{"formula": "Ni5InSe", "sg": "P4/mmm", "case": "Br substituting for Se, 1 in 4", "xc": "PET-OMAD-S (machine-learned potential)", "ΔE_sub [eV]": 2.04}
{"formula": "intermetallic AuCu4Sn3", "sg": "Pmm2, no. 25", "case": "Ag_Au center, 1 in 4", "xc": "r2SCAN+SOC", "remark": "doubtful: it includes the strain energy of another functional's geometry", "ΔE_sub [eV]": 0.37}